Computed values

| crystal | symmetry | system | theory | remark | result |
|---|---|---|---|---|---|
| rutile TiO2 | P42/mnm | W on Ti's site, charge +1, spin 1/2, about D2h symmetry, nucleus: Ti with 6 O at 1.94 to 2.00 Å, 3.6 Å from the atom with the most spin, mean of 4 alike | DD-PBE0 on HSE06 geometries | not checked against measurements | e²qQ/h of ⁴⁷Ti -16.8 MHz |
| tetragonal rutile tin(IV) oxide | - | Fe interstitial (Fe_i) | DD-RSH-CAM | this charge state isn't settled | dNN(Fe–O) at q = +3 1.87 Å; dNN(Fe–O) at q = +2 1.91 Å |